amorphous Zr51Al28Si21 by r²SCAN (remark: a learned potential made the glass; this method failed its lab check) → total thermal conductivity κ at room temperature 3.86 W/(m K), thermal conductivity (electronic, 300 K) 3.33 W/(m K), vibrational contribution to the thermal conductivity at room temperature 0.53 W/(m K)